WC run on (0001)-oriented hcp Rh surface (P63/mmc), 10.8-Å-thick slab (remark: doubtful: it includes the strain energy of another functional's geometry) finished: surface energy = 2.3 J/m2
PBEsol run on (010)-oriented In4AlP3Sb2 surface (R3m), 6.4-Å-thick slab finished: surface energy = 0.6 J/m2
PBE run on (010)-oriented intermetallic TaWMo surface (Fmm2), 11.5-Å-thick slab finished: surface energy = 2.8 J/m2
PBE run on zirconium titanium nitride (ZrTi5N6) (C2/m), (100) facet, 13.0-Å-thick slab finished: surface energy = 1.5 J/m2
PBEsol run on tantalum germanide (TaGe2) (P6222), (0001) facet, 13.5-Å-thick slab finished: surface energy = 2.0 J/m2
PBE run on CoCu2 (I4/mmm), (001) surface, 11.0 Å film (remark: doubtful: it includes the strain energy of another functional's geometry) finished: surface energy = 1.5 J/m2
PBE+D3(BJ) run on Cd3Hg2S3Se2 (R3m), (11-20) surface, 8.6 Å film (remark: doubtful: it includes the strain energy of another functional's geometry) finished: surface energy = 0.4 J/m2
WC run on karrooite (MgTi2O5), (001) facet, 5.1-Å-thick slab (remark: doubtful: it includes the strain energy of another functional's geometry) finished: surface energy = 1.4 J/m2
PBEsol run on (110)-oriented zircon-type ZrSiO4 surface, 7.0-Å-thick slab finished: surface energy = 1.3 J/m2
MACE-MPA-0 (machine-learned potential) run on B2 AlRu (Pm-3m), (110) surface, 10.6 Å film finished: surface energy = 2.3 J/m2
PBE run on indium scandium oxide (InScO3) (C2/m), (001) facet, 13.1-Å-thick slab (remark: doubtful: it includes the strain energy of another functional's geometry) finished: surface energy = 0.7 J/m2
PBE run on (11-20)-oriented Cr2NCl surface (P3m1), 6.3-Å-thick slab (remark: doubtful: it includes the strain energy of another functional's geometry) finished: surface energy = 0.8 J/m2
r2SCAN+D3(BJ) run on (11-20)-oriented InAl2N2As surface (P3m1), 8.7-Å-thick slab finished: surface energy = 0.7 J/m2
EAM (force field) run on Ni (Fm-3m), (110) surface, 3.7 Å film finished: surface energy = 2.0 J/m2; vs measured: Ni (Fm-3m): mean surface energy = 2.28 J/m² (solid-vapor surface)
PBEsol run on (11-20)-oriented CuAl2SiN4 surface (P-6m2), 4.7-Å-thick slab finished: surface energy = 2.0 J/m2
EAM (force field) run on (100)-oriented intermetallic MgPb surface (C2/m), 16.4-Å-thick slab finished: surface energy = 0.4 J/m2
MACE-MPA-0 (machine-learned potential) run on Fe3Ni2 (C2/m), (100) surface, 17.0 Å film finished: surface energy = 2.4 J/m2
PBEsol run on (111)-oriented L12 Fe3Ga surface, 8.3-Å-thick slab finished: surface energy = 2.2 J/m2
SevenNet-l3i5 (machine-learned potential) run on (100)-oriented intermetallic PtNi5 surface (Cmmm), 3.6-Å-thick slab finished: surface energy = 1.8 J/m2
optB86b-vdW run on (0001)-oriented α-quartz GeO2 surface, 9.6-Å-thick slab (remark: doubtful: it includes the strain energy of another functional's geometry) finished: surface energy = 0.8 J/m2
r2SCAN run on (110)-oriented Na3Cl2Br surface (I4/mmm), 5.7-Å-thick slab finished: surface energy = 0.2 J/m2
MACE-MPA-0 (machine-learned potential) run on lanthanum aluminum germanide (LaAlGe) (I41md), (110) facet, 7.7-Å-thick slab finished: surface energy = 0.9 J/m2
PBE+D3 run on InAlN2 (P3m1), (11-20) surface, 5.0 Å film (remark: doubtful: it includes the strain energy of another functional's geometry) finished: surface energy = 1.7 J/m2
PET-OMAD-S (machine-learned potential) run on (0001)-oriented hcp Fe surface, 5.7-Å-thick slab finished: surface energy = 2.9 J/m2; vs measured: Fe (phase not stated): mean surface energy = 2.08 J/m² (at the melting point)